## TiVI6 (P-31m)
DFT-r2SCAN results
volume per atom: 38.5 Å3/atom